Calculated properties

## elementary step AlHF2* + * → AlHF* + F* on Ir(111)
RPBE//rev-vdW-DF2 results
remark: no saddle was found on the path
energy of the highest point on the proposed path relative to the gas-phase reactant: -0.84 eV